Simulation summary

Crystal  Symmetry  Case  Theory  Remark  Result
Ruddlesden–Popper NaNdTiO4  P4/nmm, no. 129  Nd vacancy  r²SCAN with HSE06 band edges  The perfect crystal gains by a distortion that a defect or a carrier set off in another calculation, so it is probably unstable at 0 K, and these numbers are for the undistorted form; 4f levels left out  (+3/+2) charge transition level above the VBM 0.13 eV; (+3/+2) charge transition level below the CBM 4.16 eV
m-zirconia  -  Ti atom occupying a Zr lattice site neighboring a F atom occupying an O lattice site  DFT-r2SCAN  -  (+1/0) charge transition level above the VBM 3.03 eV; (0/-1) charge transition level above the VBM 3.99 eV
quartz-type germanium dioxide  -  O vacancy neighboring a F atom occupying an O lattice site  DFT-r2SCAN  F_O–v_O(+3) may not be converged  (+3/+1) charge transition level above the VBM 1.24 eV
stannite CuZn2GaSe4  -  antisite Ga on the Zn sublattice  DFT-HSE06  -  (+1/0) charge transition level above the VBM 1.78 eV; (+1/0) charge transition level below the CBM 0.02 eV